Computed values

DFT-PBEsol predicts that Ba2SrW2O9 [R-3m] has a stiffness matrix element C44 of 54.40 GPa, a highest zone-center phonon frequency of the computed cell of 871.4 cm^-1, a ν_H of 0.270, a polycrystalline P-wave velocity of 5.067 km/s, a shear sound speed (polycrystalline) of 2.845 km/s and an elastic-constant Debye temperature T_D of 395.5 K.
DFT-PBEsol predicts that cubic AlNiP [F-43m] has a stiffness matrix element C44 of 76.74 GPa, a polarization-averaged intraband plasma energy of 3.168 eV, a product of resistivity and electron mean free path, averaged over directions of 27.89 10⁻¹⁶ Ω m², a ν_H of 0.347, a polycrystalline P-wave velocity of 6.663 km/s and a shear sound speed (polycrystalline) of 3.221 km/s.